First-principles data

VCdI4, neutral V vacancy in a sheet, 36-atom cell | HSEsol | calculated E<sub>LUMO</sub> − E<sub>HOMO</sub>: 1.242 eV | net spin magnetisation per cell: 13 Bohr magnetons | largest local spin magnetic moment μ<sub>spin</sub>: 2.821 Bohr magnetons
Al1 Bi2 In1 [I-42d], Ge<sub>In</sub>, 1 of 8 replaced | HSE06 | calculated E<sub>LUMO</sub> − E<sub>HOMO</sub>: 0.000 eV
Bi1 Cu2 La1 O2 Te2 [P4mm], V<sub>Te</sub><sup>0</sup> (site 2 of 2), cell size N<sub>atoms</sub> = 32 | r2SCAN | calculated E<sub>LUMO</sub> − E<sub>HOMO</sub>: 0.194 eV
B5 Ga1 P6 [P1], Hg<sub>B</sub> (site 3 of 5), 1 of 10 replaced | HSE06 | calculated E<sub>LUMO</sub> − E<sub>HOMO</sub>: 0.000 eV
Ge1 Pt1 S2 Se1 [C2/m], P<sub>S</sub> (2-fold site), 5% P-doped | PBEsol | calculated E<sub>LUMO</sub> − E<sub>HOMO</sub>: 0.104 eV
Ge9 Sn7 [P1], Ge<sub>Sn</sub><sup>0</sup> (site 4 of 7), cell size N<sub>atoms</sub> = 32 | r2SCAN+rVV10 | calculated E<sub>LUMO</sub> − E<sub>HOMO</sub>: 0.000 eV
rhombohedral BiFeO3 [R3c], As substituting for O, 1 in 18 | SCAN+rVV10 | calculated E<sub>LUMO</sub> − E<sub>HOMO</sub>: 0.000 eV
C2 Li1 Lu1 O6 [R-3], Ti<sub>Lu</sub>, 1 of 4 replaced | HSE12 | calculated E<sub>LUMO</sub> − E<sub>HOMO</sub>: 4.069 eV | net spin magnetisation per cell: 1 Bohr magnetons | largest local spin magnetic moment μ<sub>spin</sub>: 0.911 Bohr magnetons
zinc silicate (Zn<sub>2</sub>SiO<sub>4</sub>) [I-42d], Au<sub>Si</sub>, 1 of 4 replaced | r2SCAN | calculated E<sub>LUMO</sub> − E<sub>HOMO</sub>: 0.343 eV
Ga7 In1 Sb8 [Pmm2] | MS0 | calculated E<sub>LUMO</sub> − E<sub>HOMO</sub>: 0.026 eV
Ge3 S2 Se3 Sn2 [Cm], Ga<sub>Ge</sub> (site 1 of 3), 1 of 9 replaced | HSE06 | calculated E<sub>LUMO</sub> − E<sub>HOMO</sub>: 0.000 eV
cubic BaSnO3 [Pm-3m], Cr substituting for Sn, 1 in 8 | HSE06 | calculated E<sub>LUMO</sub> − E<sub>HOMO</sub>: 2.243 eV | net spin magnetisation per cell: 2 Bohr magnetons | largest local spin magnetic moment μ<sub>spin</sub>: 2.050 Bohr magnetons
Ga6 In1 Sb7 [P1], V<sub>Sb</sub><sup>0</sup> (site 2 of 4), cell size N<sub>atoms</sub> = 28 | TASK | calculated E<sub>LUMO</sub> − E<sub>HOMO</sub>: 0.000 eV
Ag1 Ca1 F3 [R3c], Ag<sub>Ca</sub><sup>0</sup>, cell size N<sub>atoms</sub> = 30 | DD-RSH-CAM | calculated E<sub>LUMO</sub> − E<sub>HOMO</sub>: 6.083 eV | net spin magnetisation per cell: 1 Bohr magnetons | largest local spin magnetic moment μ<sub>spin</sub>: 0.770 Bohr magnetons
lanthanum yttrium oxide (LaYO<sub>3</sub>) [P6/mmm], N<sub>O</sub>, 1 of 18 replaced | LDA | calculated E<sub>LUMO</sub> − E<sub>HOMO</sub>: 0.536 eV
Ga5 In1 Sb6 [P3m1], V<sub>Ga</sub><sup>0</sup> (site 5 of 5), cell size N<sub>atoms</sub> = 36 | PBEsol (remark: doubtful: the moment doesn't fit the electron count, so bands are partly filled on this k-mesh) | calculated E<sub>LUMO</sub> − E<sub>HOMO</sub>: 0.000 eV
Hf1 In2 Se3 [P2<sub>1</sub>/m], Zn<sub>In</sub> (6-fold site), 1 of 8 replaced | HSE06 | calculated E<sub>LUMO</sub> − E<sub>HOMO</sub>: 0.000 eV
Hg1 S2 Te1 Zn2 [P3m1], Cl<sub>S</sub> (next to 1 Hg and 3 Zn), 1 of 8 replaced | SG4 | calculated E<sub>LUMO</sub> − E<sub>HOMO</sub>: 0.000 eV
Mo1 S10 Ta2 W2, V<sub>Ta</sub><sup>0</sup> (site 1 of 2) in a sheet, cell size N<sub>atoms</sub> = 30 | PBEsol | calculated E<sub>LUMO</sub> − E<sub>HOMO</sub>: 0.000 eV
Al3 As6 In4 P1 [R3m], Al<sub>As</sub><sup>0</sup> (site 3 of 6), cell size N<sub>atoms</sub> = 42 | HSE06 (remark: doubtful: the moment doesn't fit the electron count, so bands are partly filled on this k-mesh) | calculated E<sub>LUMO</sub> − E<sub>HOMO</sub>: 0.000 eV | net spin magnetisation per cell: 1 Bohr magnetons | largest local spin magnetic moment μ<sub>spin</sub>: 0.136 Bohr magnetons
U3H2O10 [P-1], P substituting for O (site 5 of 5), 1 in 20 | HSE06 | calculated E<sub>LUMO</sub> − E<sub>HOMO</sub>: 1.530 eV | net spin magnetisation per cell: 1 Bohr magnetons | largest local spin magnetic moment μ<sub>spin</sub>: 0.386 Bohr magnetons
Ga4 In2 P1 Sb5 [P3m1], Sn<sub>Sb</sub> (site 1 of 5), 1 of 20 replaced | HISS | calculated E<sub>LUMO</sub> − E<sub>HOMO</sub>: 0.000 eV
monoclinic Cu2SiS3 [Cc], V substituting for Si, 25% V | mTASK | calculated E<sub>LUMO</sub> − E<sub>HOMO</sub>: 0.064 eV
In2 S2 Se2 Zn1 [P1], P<sub>S</sub> (site 2 of 2), 1 of 10 replaced | PBEsol | calculated E<sub>LUMO</sub> − E<sub>HOMO</sub>: 0.214 eV